First-principles data

1. YZn11 (space group Pm-3m): DFT-r2SCAN density 7.19 g/cm³, energy above competing phases -3 meV/atom, cohesive energy 1.92 eV/atom, states at Fermi level 0.22 per eV per atom
2. HfTiMn4 (space group R3m), (10-17) surface: DFT-r2SCAN surface energy 2.32 J/m2